compound & symmetry & case & method & remark & surface energy γ [J/m^2] \\
\hline
monoclinic GeNiPtSi (1 0 0) surface & P2_1 & film thickness 4.9 Å & AM05 & doubtful: it includes the strain energy of another functional's geometry & 0.94 \\
In2GaP2Sb & P3m1 & (11-20) surface, 4.3 Å film & PET-MAD-S 1.6 (machine-learned potential) & - & 0.42 \\
cubic ReSTe (0 0 1) surface & F-43m & film thickness 5.1 Å & SevenNet-0+D3(BJ) (machine-learned potential) & - & 0.64 \\
cristobalite-like GeSe2 (1 1 0) surface & I-42d & film thickness 10.2 Å & PBE & doubtful: it includes the strain energy of another functional's geometry & 0.50 \\
cubic BaCl2 & Fm-3m & (110) surface, 12.9 Å film & PBEsol+D3(BJ) & - & 0.49 \\
rutile-type Br2Ca (0 0 1) surface & - & film thickness 4.4 Å & PBE & - & 0.17 \\
rhombohedral FNSr2 (11-20) surface & R-3m & film thickness 7.6 Å & PET-MAD-S 1.6 (machine-learned potential) & - & 0.98 \\
WC-type NbN & P-6m2 & (11-20) surface, 5.9 Å film & PET-MAD-S 1.6 (machine-learned potential) & - & 3.23 \\
Cu3Au-type InLa3 (1 1 1) surface & - & film thickness 14.7 Å & PBEsol & doubtful: it includes the strain energy of another functional's geometry & 0.95 \\
monoclinic GeSiTi (0 0 1) surface & C2/c & film thickness 6.5 Å & LDA & doubtful: it includes the strain energy of another functional's geometry & 2.07 \\
orthorhombic AuCuSb (0 1 0) surface & Pmm2 & film thickness 14.7 Å & PET-OMat-S (machine-learned potential) & - & 0.62 \\
rhombohedral AlBi2O6Ti (11-20) surface & R-3 & film thickness 11.1 Å & PBEsol & - & 0.53 \\
CoCuAs4 & P-1 & (110) surface, 8.7 Å film & PBE & - & 0.44 \\
orthorhombic NiPtSi2 (1 0 0) surface & Pmn2_1 & film thickness 7.0 Å & PBEsol & - & 1.87 \\
orthorhombic InNiPdSb (1 0 0) surface & Pmn2_1 & film thickness 7.3 Å & LDA & doubtful: it includes the strain energy of another functional's geometry & 1.27 \\
orthorhombic AgSeTl (0 1 0) surface & Pnma & film thickness 11.5 Å & LDA & doubtful: it includes the strain energy of another functional's geometry & 0.43 \\
SbVO4 & I-4m2 & (100) surface, 3.9 Å film & PET-OMat-S (machine-learned potential) & - & 0.26 \\
tetragonal NbP (1 1 0) surface & I4_1md & film thickness 7.0 Å & LDA & doubtful: it includes the strain energy of another functional's geometry & 2.65 \\
vacancy-ordered double perovskite Cl6Cs2Ti (1 1 1) surface & - & film thickness 5.9 Å & PET-MAD-S 1.6 (machine-learned potential) & - & 0.09 \\
NTi (0 0 1) surface & - & film thickness 8.4 Å & PET-MAD-S 1.6 (machine-learned potential) & - & 1.30 \\
B2 CaCd (1 1 0) surface & - & film thickness 16.0 Å & PBEsol & - & 0.71 \\
rhombohedral ordered Zr0.5Ti0.5C (11-20) surface & R-3m & film thickness 6.4 Å & PBEsol & - & 3.45 \\
B31 NiSi (0 0 1) surface & - & film thickness 5.5 Å & PBEsol & - & 2.06 \\
TiWTe8 & P422 & (110) surface, 9.1 Å film & SevenNet-0 (machine-learned potential) & - & 0.00 \\